Calculated properties

[PBEsol] Zn₂PBr, nanosheet: average in-plane Young's modulus of the sheet = 54.14 N/m
[PET-MAD-S 1.6 (machine-learned potential)] In₅ScN₆ [No. 8]: VRH shear modulus G = 53.18 GPa, VRH Young's modulus = 141.2 GPa
[PET-OMat-S (machine-learned potential)] FeCo2Si [Fm-3m]: VRH shear modulus G = 66.03 GPa, VRH Young's modulus = 177.1 GPa, C11 = 221.0 GPa, C12 = 167.7 GPa, C44 = 119.1 GPa, Hill-averaged Poisson ratio = 0.341
[PBEsol] Ba2PbSnO6 [P4/mmm] (remark: doubtful: it includes the strain energy of another functional's geometry): enthalpy of formation = -1.97 eV/atom